First-principles data

PBEsol on rescaled r2SCAN geometries predicts that decohesion at a (100) layer of tantalum atoms substituting for titanium in TiN (Fm3̄m) (Ta at 2.79 atoms per nm² = 1 per 4 primitive cells of the plane, no net charge, fracture between atomic planes spaced 2.12 Å, Ti+N-terminated on both sides) (remark: not checked against measurements) has a change in the work of rigid separation from the pure host value, per tantalum atom of -0.07 eV, an ideal cleavage strength (rigid separation, estimated at the opening where the r2SCAN stress peaks) of 33.7 GPa and a relative change in maximum cleavage stress with respect to the pristine crystal, estimated at the separation where the r²SCAN traction peaks of 0.6 %.